Calculated properties

Formula & System & Method & Remark & Ground-state IAO charge of Si [e] \\
\hline
nitrided SiO$_{2}$ film on the polar 4H-SiC surfaces & Si atom (bonded to 3 O at 1.61 to 1.63 Å and 1 Si at 2.36 Å; 1.4 Å from the defect's centre; 3.5 Å into the amorphous SiO2 from the interface at the C face (000-1) of 4H-SiC) at an O vacancy (charge 0; 3.4 Å into the amorphous SiO2 from the interface at the C face (000-1) of 4H-SiC) in a stack & DFT-HSE06 & one small model of the interface & 1.42 \\